Computed values

Te_Cu at the fcc Cu Σ9 (221)[1-10] symmetric tilt grain boundary, one Te atom per 0.39 nm² of boundary, pulled along its normal at 0 K with the lateral lattice held, 80-site bicrystal 5.1 Å across at its narrowest with boundaries 12 Å apart, strain counted from the clean bicrystal's length, tension positive by r²SCAN (remark: a rearranged structure's, as it has already given way in part) => normal component of stress at 15% extension 9.1 GPa, normal component of stress at 18% extension 10.3 GPa, normal component of stress at 18.75% extension 10.4 GPa